[the Bethe-Salpeter equation (on r2SCAN's bands, from G0W0's gap)] yttrium pyrogermanate (Y2Ge2O7) (space group C2/m, no. 12), gap: G0W0: calculated photon energy of the first bright exciton (counted from G0W0's gap) = 6.19 eV
[DFT-PBEsol] WAl (space group P4/nmm, no. 129), (001) surface: work function = 3.7 eV
[DFT-r2SCAN] RuSb3 (space group Im-3, no. 204) (remark: the magnetic order is undecided): largest atomic moment = 0.08 μB, magnetisation = 0.02 T, size of the spin polarisation at Fermi level = 3 %, lead of parallel spins over the best other order = 0.0 meV per magnetic atom
[G0W0 with spin-orbit coupling] silicon ditelluride (SiTe2) (space group I-42d, no. 122): calculated band gap = 2.0 eV
[DFT-r2SCAN] LiAlSiS4 (space group I-4, no. 82): magnetic moment = 0.0 μB/atom
[DFT-r2SCAN] Li2LaScCd2BiSbAs2 (space group P3m1, no. 156): density = 5.96 g/cm³, energy above competing phases = 126 meV/atom, cohesive energy = 3.19 eV/atom
[DFT-HSE06] PtSnO4 (space group Pnma, no. 62): calculated band gap = 2.5 eV
[DFT-r2SCAN] KYZr2Te6 (space group P-31m): calculated Kane energy of the transition across the least direct gap = 2.12 eV
[DFT-r2SCAN] ordered ZnSe0.5S0.5 (space group P-4m2, no. 115), temperature: 300, grain: 20: lattice thermal conductivity in its best direction at 300 K by the Boltzmann equation in r2SCAN = 19.80 W/(m K), mean lattice thermal conductivity with one isotope of each element at 300 K by the Boltzmann equation in r2SCAN = 19.85 W/(m K), share of the heat-carrying phonons' scattering that is by four-phonon collisions at 300 K by the Boltzmann equation in r2SCAN = 13.8 %, free path beyond which half of the heat is carried at 300 K by the Boltzmann equation in r2SCAN = 279.2 nm, lattice thermal conductivity along a at 300 K by the Boltzmann equation in r2SCAN = 19.80 W/(m K), lattice thermal conductivity along b at 300 K by the Boltzmann equation in r2SCAN = 19.80 W/(m K)
[r2SCAN+rVV10] A7 P (space group R-3m): density = 3.26 g/cm³, energy above competing phases = 59 meV/atom, cohesive energy = 3.49 eV/atom, states at Fermi level = 0.13 per eV per atom [lab value: P (phase not stated): cohesive energy 75.2 kcal/mol (298 K); P (yellow (white) phosphorus, I-43m): density 1.82 g/cm³ (293 K)]
[DFT-r2SCAN] lanthanum oxyselenide (La2O2Se) (space group I4/mmm, no. 139): shear modulus = 28 GPa, Young's modulus = 75 GPa
[r2SCAN+rVV10] Sc3Te2Se (space group I4/mmm, no. 139): bulk modulus = 70 GPa
[DFT-r2SCAN] B2 RuAl (space group Pm-3m), (210) surface: work function = 4.3 eV
[DFT-r2SCAN] HfZnAl2 (space group P4/mmm), (212) surface: work function = 4.2 eV
[anisotropic Eliashberg theory in r2SCAN] MoRu3B8 (space group Pmm2, no. 25), spin-orbit: if heavy: superconducting temperature by anisotropic Eliashberg theory in r2SCAN, with any correction for spin-orbit coupling = 0.1 K
[DFT-r2SCAN] brannerite cadmium metavanadate: electronic permittivity by r2SCAN = 5.44